Calculated properties

| Formula | Case | Theory | Remark | Result |
|---|---|---|---|---|
| the product complex of the gas-phase oxygen transfer MoO2Cl2 + CO → MoOCl2 + CO2 | singlet | PW6B95-D3(BJ)//ωB97X-D3(BJ) | not checked against measurements; spin-contaminated | enthalpy change from the free reactants at 298 K 44.1 kJ mol⁻¹ |
| amorphous InGaZnO<sub>4</sub> generated with a cooling rate of 3 K/ps | Zn atom (bonded to 6 O; to 5 O without the defect; 2.77 Å from the defect) at interstitial H (charge -1; as a hydroxyl; nearest metals Zn at 2.5 Å, Zn at 2.6 Å, Ga at 2.7 Å, Zn at 2.8 Å and Ga at 3.2 Å) | HSE06 on r2SCAN geometries | such values missed their lab check; a learned potential made the glass; metals trap two of the electrons, and in HSE06 such forms are almost never as stable as charge +1; includes a lasting rearrangement of the glass | ⁶⁷Zn quadrupole coupling C_Q (eQV_zz/h) 10.1 MHz |